Calculated properties

| crystal | space group | case | method | remark | result |
|---|---|---|---|---|---|
| hafnium titanium nitride HfTi5N4 | P-1, No. 2 | - | r2SCAN | - | near-Fermi-level density of states (DOS, window half-width ≈ 0.4 eV) 0.515 states/eV per atom |
| In-Bi compound InBi | P4/nmm, No. 129 | P incorporated on the Bi sublattice, x_P = 12.5% | PBEsol | - | near-Fermi-level density of states (DOS, window half-width ≈ 0.4 eV) 0.344 states/eV per atom |
| TiNi3Si4 | Pmc21 | - | PET-OMat-S (machine-learned potential) | - | G_Hill 62.08 GPa; VRH Young's modulus 163.7 GPa; ν_VRH 0.319 |
| Au-Ag-Sn compound Au7Ag3Sn2 | P2/m, No. 10 | In incorporated on the Sn sublattice, substitution level 1/4 | PBEsol | - | near-Fermi-level density of states (DOS, window half-width ≈ 0.4 eV) 0.346 states/eV per atom |
| Ge4S4SeSn | Cm, No. 8 | neutral Ge vacancy (site 1 of 4), periodic cell with 30 atoms | HISS | - | theoretical widest band gap in the vicinity of the Fermi level 0.300 eV; theoretical HOMO-LUMO gap 0.032 eV |
| NbPtSeSn2Te7 | Pm, No. 6 | - | r²SCAN+D3(BJ) | - | near-Fermi-level density of states (DOS, window half-width ≈ 0.4 eV) 0.442 states/eV per atom |
| CGe5Si | Imm2, No. 44 | - | HSE06 | - | E_form 0.35 eV per atom |
| Hf2TiSe6 | - | sheet | r2SCAN | - | conduction band minimum below the vacuum level 5.24 eV |
| Mg-Ir-Cu compound Mg3Ir2Cu | Cmmm, No. 65 | - | PET-MAD-S 1.6 (machine-learned potential) | - | G_Hill 67.58 GPa; VRH Young's modulus 170.1 GPa; ν_VRH 0.258; polycrystalline longitudinal sound velocity 4.602 km s⁻¹; isotropic aggregate V_S 2.627 km s⁻¹; Θ_D (elastic) 354.6 K |
| mercury zinc selenide Hg2Zn3Se5 | Imm2, No. 44 | (100) surface, d_slab = 8.2 Å | SCAN+rVV10 | - | conduction band minimum below the vacuum level 4.37 eV |
| NaMnSi2O6 | C2/c | (110) surface, 12.6 Å film | BLYP | - | conduction band minimum below the vacuum level 4.86 eV |
| monoclinic GeO2(001) surface | P21/c, No. 14 | d_slab = 4.4 Å | r²SCAN+rVV10 | doubtful: it includes the strain energy of another functional's geometry | γ_surf 1.98 J/m2 |
| AgBC4N4 | P-43m, No. 215 | Cl incorporated on the C sublattice, substitution level 1/12 | r²SCAN+D3(BJ)-ATM | - | substitution energy E_sub 2.65 eV |
| rubidium indium iodide RbIn4I5 | I4/m, No. 87 | (110) surface, d_slab = 7.7 Å | HSE06 | - | theoretical bandgap 3.10 eV |
| Zr-Au-In compound ZrAuIn | P63mc, No. 186 | (11-20) surface, d_slab = 9.1 Å | r²SCAN+SOC | doubtful: it includes the strain energy of another functional's geometry | γ_surf 1.64 J/m2 |
| La-Pt-Ga compound LaPtGa2 | - | thin film exposing the (001) face, thickness ≈ 9 Å, indices referred to the ordered cell | HISS | - | work function φ 3.99 eV |
| calcium silver sulfide CaAg2S2 | P-3m1, No. 164 | (11-20) surface, d_slab = 6.2 Å | HISS | - | theoretical direct band gap 2.414 eV |
| V-Rh compound V8Rh | I4/mmm, No. 139 | - | r2SCAN | - | near-Fermi-level density of states (DOS, window half-width ≈ 0.4 eV) 1.115 states/eV per atom |
| C2GeSi2Sn | P1, No. 1 | neutral C vacancy (site 1 of 3), periodic cell with 24 atoms | optB88-vdW | - | theoretical HOMO-LUMO gap 0.033 eV |
| Sc-Au compound ScAu4 | I4/m, No. 87 | (001) surface, d_slab = 8.1 Å | HSE06 | - | near-Fermi-level density of states (DOS, window half-width ≈ 0.2 eV) 0.474 states/eV per atom |
| CdS6Se2Zn7 | Cm, No. 8 | I incorporated on the S sublattice (site 1 of 6), substitution level 1/12 | PBEsol | doubtful: the cell, or its vacuum, may be too small for this result | theoretical widest band gap in the vicinity of the Fermi level 1.306 eV |
| Pd-In compound Pd3In | P63/mmc, No. 194 | (10-10) surface, d_slab = 9.8 Å | HSE12 | - | work function φ 4.69 eV |
| In5GaP3As3 | Pm | neutral Ga-on-In antisite (site 5 of 5), 24-atom cell, from the pure elements | PBEsol | - | formation enthalpy -0.09 eV |
| Ba-Zn compound BaZn2 | Imma, No. 74 | (110) surface, d_slab = 8.4 Å | HISS | doubtful: it includes the strain energy of another functional's geometry | γ_surf 0.60 J/m2 |